Simulation summary

* In substituting for Si at the β-Si<sub>3</sub>N<sub>4</sub>/Si(111) interface, 0.49×10¹⁴/cm²: r2SCAN (remark: the reference site may not be converged; an idealized interface; this method failed its lab check) energy of segregation from the silicon interior to the interface -0.76 eV
* Sb in place of Ge or Si at the interface of SiO2 on Si0.5Ge0.5(001), 1.62×10¹⁴ per cm²: HSE06 (remark: a nearly equal site gives another shift; energies inside the oxide are probably several eV too high; an idealized interface; this method failed its lab check) energy change on moving the impurity from the main interface site to the Ge site in the bulk of Si<sub>0.5</sub>Ge<sub>0.5</sub> -0.15 eV, E(Ge site, Si<sub>0.5</sub>Ge<sub>0.5</sub> atomic layer 3) − E(main interface site) 0.00 eV, energy change on moving the impurity from the main interface site to the Si site in the bulk of SiO<sub>2</sub> 5.12 eV
* Mo<sub>2</sub>B/AlN (000-1) contact: r²SCAN with HSE06 band edges (remark: this method failed its lab check) Schottky barrier Φ<sub>n</sub> 2.31 eV, Schottky barrier Φ<sub>p</sub> 3.30 eV
* amorphous Sc0.8Zr0.2O1.6 on GaN: r²SCAN with hybrid band edges (remark: a learned potential made the glass) hole tunneling barrier 1.147 eV
* InGaAs (25% In)/GaAs heterojunction, strained to GaAs (110): HSE06 with spin–orbit coupling barrier height for electrons going from In<sub>0.25</sub>Ga<sub>0.75</sub>As to GaAs 0.186 eV, barrier height for holes going from In<sub>0.25</sub>Ga<sub>0.75</sub>As to GaAs 0.143 eV, calculated band gap E<sub>g</sub> of In<sub>0.25</sub>Ga<sub>0.75</sub>As 0.976 eV, calculated band gap E<sub>g</sub> of GaAs 1.304 eV
* F-43m CdSe(110) on P-4m2 CdZnTe2(112) [zincblende (110)]: r²SCAN+rVV10 with HSE06 band edges (remark: not checked against measurements) barrier height for holes going from CdSe to CdZnTe<sub>2</sub> -0.82 eV, barrier height for electrons going from CdZnTe<sub>2</sub> to CdSe -0.96 eV
* β-Al<sub>0.25</sub>In<sub>0.5</sub>Ga<sub>1.25</sub>O<sub>3</sub>/β-Al<sub>0.25</sub>In<sub>0.25</sub>Ga<sub>1.5</sub>O<sub>3</sub> heterojunction, strained to β-Al<sub>0.25</sub>In<sub>0.25</sub>Ga<sub>1.5</sub>O<sub>3</sub> (010): a dielectric-dependent hybrid with spin–orbit coupling (remark: this method failed a lab check: barrier for holes) barrier height for holes going from β-Al<sub>0.25</sub>In<sub>0.5</sub>Ga<sub>1.25</sub>O<sub>3</sub> to β-Al<sub>0.25</sub>In<sub>0.25</sub>Ga<sub>1.5</sub>O<sub>3</sub> 0.111 eV
* MoP/6H-SiC (0001) contact: r2SCAN areal energy density of the interface 1.30 J/m2
* cubic InAs (110)/tetragonal InGaSb<sub>2</sub> (112) [zincblende (110)] stack, fit 2: HSE06 (remark: not checked against measurements) barrier height for holes going from InAs to InGaSb<sub>2</sub> -0.70 eV, barrier height for electrons going from InGaSb<sub>2</sub> to InAs -0.53 eV
* orthorhombic inverse perovskite Sr<sub>3</sub>SiO (010) on top of tetragonal RbAlF<sub>4</sub> (001): r²SCAN+rVV10 work of separation W<sub>sep</sub> 0.60 J/m2, shortest distance across the interface 2.50 Å, interface dipole barrier 3.40 eV
* monoclinic Ta<sub>6</sub>S (001) on top of rhombohedral RbHoS<sub>2</sub> (0001): r²SCAN+rVV10 shortest distance across the interface 2.66 Å
* LaIr<sub>2</sub>/AlN (0001) contact: r²SCAN with HSE06 band edges (remark: this method failed its lab check) Schottky barrier Φ<sub>n</sub> 3.16 eV, Schottky barrier Φ<sub>p</sub> 2.45 eV